Re (rhenium) in P6₃/mmc, neutral vacancy (Vac_Re)
functional: optB86b-vdW on r²SCAN geometries
remark: not checked against measurements
formation energy E_f: 3.33 eV

interstitial F in amorphous In2O3, at a site where it rests at charge -1 as a fluoride ion, with F bonded to In at 2.23 Å, In at 2.40 Å, In at 2.41 Å, In at 2.58 Å, Fermi level at the conduction band minimum, against ½F2
functional: DD-PBE0
remark: a learned potential made the glass; not checked against measurements; one site in one model
charged-state formation energy (q = -1): -3.58 eV

cyclic adsorbate cyclo[CCHCHCHCH] on a W(110) slab
functional: optB88-vdW//rev-vdW-DF2
remark: the same calculation in rev-vdW-DF2 missed its lab check
formation energy relative to CH₄(g) and H₂(g): 4.13 eV

CH₂C(C)NH₂ on Mo/N-terminated β-Mo₂N(001)
functional: optB88-vdW//rev-vdW-DF2
remark: the same calculation in rev-vdW-DF2 missed its lab check; the program warned about an electronic state
formation energy taking CH₄(g), NH₃(g) and H₂(g) as reference states: 1.81 eV

interstitial O in amorphous In-Ga-Zn-O with an In:Ga:Zn atomic ratio of 4:1:1, at a site where it rests at charge 0 as a peroxide ion, with O bonded to In at 2.16 Å, In at 2.18 Å, and O bonded to Zn at 2.07 Å, In at 2.32 Å, In at 2.40 Å, Fermi level at the conduction band minimum, against ½O2
functional: HISS
remark: a learned potential made the glass; not checked against measurements, and a related check on crystals missed; a single hole may be bound too weakly; one site in one model
charged-state formation energy (q = -1): -0.30 eV

SiHBr₂/C49-TiSi₂(021) (Si-terminated, a < c < b)
functional: rev-vdW-DF2
remark: this method missed its lab check
formation energy taking HBr(g), SiH₄(g) and H₂(g) as reference states: -2.56 eV

N on O's site in amorphous InGaZnO4 (cooled at 3 K/ps), at an O site originally bonded to In at 2.06 Å, In at 2.09 Å, In at 2.10 Å, Fermi level at the conduction band minimum, against ½N2 and ½O2
functional: HSE06
remark: a learned potential made the glass; not checked against measurements, and a related check on crystals missed; one site in one model
charged-state formation energy (q = +1): 5.85 eV
charged-state formation energy (q = -1): 4.26 eV

Co(cyclo[CCHCHCHCH])(CO)2 adsorbed on Co(0001)
functional: rev-vdW-DF2
remark: this method missed its lab check; some starts fell apart, so it may be short-lived
formation energy relative to Co(s), CH₄(g), H₂O(g) and H₂(g): 7.63 eV

Al(Me-amd) adsorbed on Al-terminated θ-CuAl2(001) precovered with 8.2 N per nm², 1.46 nm² cell, Me-amd: N,N'-dimethylacetamidinate
functional: optB88-vdW//rev-vdW-DF2
remark: the same calculation in rev-vdW-DF2 missed its lab check on clean surfaces; the surface itself rearranges; the search may have missed a lower arrangement of the layer; may include a further rebuilding of the surface
formation energy relative to Al(s), CH₄(g), NH₃(g) and H₂(g): 2.34 eV

CH2OH adsorbed on Ir(111) precovered with 13.6 F per nm², 1.03 nm² cell
functional: rev-vdW-DF2
remark: this method missed its lab check on clean surfaces
formation energy taking CH₄(g), H₂O(g) and H₂(g) as reference states: -0.34 eV
coverage-induced change in adsorption energy from the clean surface (positive if weaker): -1.09 eV

F on O's site in amorphous In-Zn oxide (In:Zn = 2:1), at an O site originally bonded to In at 2.09 Å, In at 2.22 Å, In at 2.25 Å, Zn at 2.47 Å, Fermi level at the conduction band minimum, against ½F2 and ½O2
functional: HISS
remark: a learned potential made the glass; not checked against measurements; one site in one model; includes a lasting rearrangement of the glass
charged-state formation energy (q = +1): -1.37 eV

interstitial F in amorphous In-Ga-Zn-O with an In:Ga:Zn atomic ratio of 1:4:1, site occupied as fluoride at defect charge -1, F shared by two In cations 2.19 and 2.21 Å away, electron chemical potential at the CBM, ½F₂ reference state
functional: r²SCAN
remark: a learned potential made the glass; not checked against measurements; one site in one model
charged-state formation energy (q = -1): -3.72 eV

N_O defect in a-In-Zn-O (In/Zn = 1/3), fourfold oxygen site, bonds before substitution 1.98, 2.03 and 2.04 Å to Zn and 2.06 Å to In, ε_F at the CBM, ½N₂ and ½O₂ as references
functional: HSE06
remark: a learned potential made the glass; not checked against measurements, and a related check on crystals missed; a single hole may be bound too weakly; one site in one model
charged-state formation energy (q = 0): 4.83 eV

TaH2Cp2 adsorbed on Si-terminated TaSi2(10-12)
functional: optB88-vdW//rev-vdW-DF2
remark: the same calculation in rev-vdW-DF2 missed its lab check
ΔE_f (vs. Ta(s), CH₄(g), H₂(g)): 8.87 eV

V_O near the interface of orthorhombic Hf₀.₅Zr₀.₅O₂ with its (100) face on amorphous SiO₂, 0.3 Å into the orthorhombic Hf0.5Zr0.5O2 from interface 2, at a site bonded to 1 Hf + 1 Si + 1 Zr, Fermi level at the VBM of orthorhombic Hf0.5Zr0.5O2, against O2 molecules
functional: HSE06
remark: one site in one model; not checked against measurements
ΔH_f (q = 0): 5.60 eV
ΔH_f (q = -1): 10.69 eV
ΔH_f (q = -2): 16.13 eV

SiH₂OH on the (101̄1) surface of ruthenium
functional: r²SCAN+rVV10//rev-vdW-DF2
remark: the same calculation in rev-vdW-DF2 missed its lab check; some starts fell apart, so it may be short-lived
formation energy taking H₂O(g), SiH₄(g) and H₂(g) as reference states: -3.81 eV